- TcAlSi (space group P4/nmm): HSE06 with spin-orbit coupling where it matters, over all directions electron effective mass 0.64 m₀
- Al2 As3 Ga1 Si2 (space group P6$_3$mc): HSE06 with spin-orbit coupling where it matters, over all directions electron effective mass 0.39 m₀